First-principles data

| crystal | system | method | remark | ⁷¹Ga quadrupolar coupling constant C_Q [MHz] | quadrupolar asymmetry |
|---|---|---|---|---|---|
| amorphous InGaZnO₄ cooled from the melt at 3 K/ps | Ga atom (bonded to 5 O; 3.53 Å from the defect) at an O vacancy holding one H (charge -1; as H on metal; the missing O was bonded to 3 In; nearest metals In at 1.6 Å, In at 2.1 Å, In at 2.2 Å, Ga at 2.9 Å and Ga at 3.5 Å) | r²SCAN | such values missed their lab check; a learned potential made the glass; metals trap two of the electrons, and in HSE06 such forms are almost never as stable as charge +1 | -11.7 | 0.53 |